DFT results

GFN1-xTB (tight binding) gives SiGe in Pmma, No. 51 ((001) biaxial strain, ε_∥ = +1%, ε_⊥ = 0) a softest optical mode frequency at q = 0 (negative if unstable) of 87.03 1/cm.
GGA-PBE gives KSbS2 in R-3m, No. 166 a softest optical mode frequency at q = 0 (negative if unstable) of 40.29 1/cm, an average high-frequency dielectric constant of 8.367 and a directionally averaged long-wavelength refractive index of 2.893.
GGA-PBEsol predicts that LaKO2 in R-3m, No. 166 (pressure: 10 GPa) has a softest optical mode frequency at q = 0 (negative if unstable) of -120.5 1/cm, an average high-frequency dielectric constant of 3.729 and a directionally averaged long-wavelength refractive index of 1.931.
r2SCAN meta-GGA gives InGa2As2Sb in I-4m2, No. 119 a softest optical mode frequency at q = 0 (negative if unstable) of 58.56 1/cm.
DFT-LDA predicts that Sn3Si5 in P-43m, No. 215 has a softest optical mode frequency at q = 0 (negative if unstable) of 66.59 1/cm.
PET-OMat-S (machine-learned potential) gives Ag3Cu3SnGe in Pmm2, No. 25 a softest optical mode frequency at q = 0 (negative if unstable) of 39.66 1/cm.
PET-MAD-S 1.6 (machine-learned potential) gives HfPbGeSiO8 in P-1, No. 2 a softest optical mode frequency at q = 0 (negative if unstable) of 77.01 1/cm.
MACE-MPA-0 (machine-learned potential) predicts that Hf2CAl in Imm2, No. 44 has a softest optical mode frequency at q = 0 (negative if unstable) of 86.43 1/cm.